bare (0001) face of ruthenium, reaction HfCl4 → HfCl3* + Cl* at a full inhibitor layer of butyltrihydroxysilane (bound by Si(nBu)(OH)3 → SiC4H11O3* + ½ H2; 5.1 per nm²), less one molecule per cell,, cell footprint 1.57 nm², gas pressure set to 10 Pa
functional: transition-state theory on rev-vdW-DF2//r2SCAN+rVV10
remark: not checked against measurements; from a constrained structure, not a true saddle; the rate leaves out the wait in a deeper state, so may be far too fast; the reference layer relaxed to a lower form; the top may be a constrained point on the way into the layer; with estimated vibrations
common logarithm of the forward reaction rate coefficient (per second, from the adsorbed state) at 250 °C: 3.4

bare W(110), reaction Mo(cht)(CO)3 → C10H7MoO3* + H* (by C-H scission; Mo(cht)(CO)3 = tricarbonyl(cycloheptatriene)molybdenum) at a full inhibitor layer of butylphosphonic acid (bound by BuPO3H2 → PC4H10O3* + ½ H2; 5.4 per nm²), 1.48 nm² cell, gas at 10 Pa
functional: transition-state theory on optB88-vdW//r2SCAN+rVV10
remark: not checked against measurements; a surface atom is drawn up, over an unknown barrier; from a constrained structure, not a true saddle; the inhibitors move aside, over an unknown barrier; with estimated vibrations
common logarithm of the forward reaction rate coefficient (per second, from the adsorbed state) at 250 °C: -80.3

a-HfO2 (F coverage: 6.7 nm⁻²), reaction HfCl4 → HfCl4* (between the inhibitors) at a full inhibitor layer of aniline (bound by aniline → aniline*; 3.3 per nm²), less one molecule per cell,, cell footprint 1.19 nm², gas pressure set to 10 Pa
functional: transition-state theory on rev-vdW-DF2//r2SCAN+rVV10
remark: not checked against measurements; a lower path may exist; from a constrained structure, not a true saddle; one patch of a glass that a learned potential made; the slab has a lower form; the top may be a constrained point on the way into the layer; with estimated vibrations
common logarithm of the forward reaction rate coefficient (per second, from the adsorbed state) at 250 °C: 7.8

a-SiO2 with an OH site density of 4.1 sites/nm², reaction O-H* + Ni(dmap)2 → O-Ni(dmap)* + Hdmap (Ni(dmap)2 = bis(1-dimethylamino-2-propoxo)nickel) at a full inhibitor layer of (dimethylamino)trimethylsilane (bound by SiMe3(NMe2) + H* → SiC3H9* + C2H7N; 2.8 per nm²), cell footprint 1.45 nm², gas pressure set to 10 Pa
functional: transition-state theory on HSE06-D3(BJ)//r2SCAN+rVV10
remark: not checked against measurements; crowded by its periodic images; from a constrained structure, not a true saddle; its electronic state is in doubt; one patch of a glass that a learned potential made; the slab has a lower form; with estimated vibrations
common logarithm of the forward reaction rate coefficient (per second, from the adsorbed state) at 250 °C: -17.4

bare (111) face of copper, reaction [C6H5N]H* + Al(iBu)3 → [C6H5N]Al(iBu)2* + isobutane (Al(iBu)3 = triisobutylaluminium) at a full inhibitor layer of aniline (bound by aniline → C6H6N* + ½ H2; 5.4 per nm²), cell footprint 1.48 nm², gas pressure set to 10 Pa
functional: transition-state theory on optB88-vdW//r2SCAN+rVV10
remark: not checked against measurements; a lower path may exist; from a constrained structure, not a true saddle; with estimated vibrations
common logarithm of the forward reaction rate coefficient (per second, from the adsorbed state) at 250 °C: -51.8